Computed values

formula & space group & system & theory & remark & result \\
\hline
tausonite (STO) & - & self-trapped hole polaron & r²SCAN & The perfect crystal gains by a distortion that a defect or a carrier set off in another calculation, so it is probably unstable at 0 K, and these numbers are for the undistorted form & self-trapping energy 0.15 eV; E_t − E_v 0.88 eV; structural distortion energy ΔE_dist 0.73 eV; migration barrier 0.05 eV \\
Ba(OH)Br & Pnma & self-trapped hole & r²SCAN & - & self-trapping energy 1.10 eV; E_t − E_v 3.28 eV; structural distortion energy ΔE_dist 2.18 eV; migration barrier 0.23 eV \\
marcasite-type RuSb2 & Pnnm & self-trapped hole & r²SCAN & no self-trapped carrier was found & self-trapping energy 0.00 eV \\
Pb(OH)I & Pnma & self-trapped electron & r²SCAN & - & self-trapping energy 0.04 eV; energy level below the conduction band minimum 0.71 eV; structural distortion energy ΔE_dist 0.67 eV \\